formula; system; theory; remark; magnetic moment within the AlF(OH)'s atomic spheres (at 68.78 fs) [μB]; magnetic moment within the AlF(OH)'s atomic spheres (at 85.72 fs) [μB]; magnetic moment within the AlF(OH)'s atomic spheres (at 103.72 fs) [μB]
HF-modified (0.9 nm⁻²) reconstructed a-Al2O3 surface with OH; recoil ejection of AlF(OH) from the surface, individual trajectory after a 16.22 eV surface-normal kick toward the vacuum on AlF(OH) as a whole, linked to the slab by 2 Al–O bonds, its Al located 2.05 Å below the uppermost atom, 1.11 nm² cell at 0 K; r²SCAN molecular dynamics; a learned potential made the glass; 0.00; 0.14; 0.24